Simulation summary

| Crystal | Space group | Theory | Average volume per atom [Å³/atom] |
|---|---|---|---|
| BaAg2Ga2 | I4/mmm | GGA-PBEsol | 22.6 |